1. WNbB2(010) surface (Amm2, no. 38), 9.6 Å slab: LDA work function Φ 4.70 eV
2. NbMoSe4 (Pmmn), sheet, 1 layer: LDA work function Φ 5.86 eV